| Compound | System | Method | Remark | Segregation energy relative to a substitutional site in bulk Au (negative = favorable segregation) [eV] |
|---|---|---|---|---|
| Bi at the fcc Au Σ9 (221)[1-10] symmetric tilt GB | substitutional at an Au site 0.6 Å from the GB plane, one solute per 0.77 nm² | r²SCAN | this method missed its lab check | -0.32 |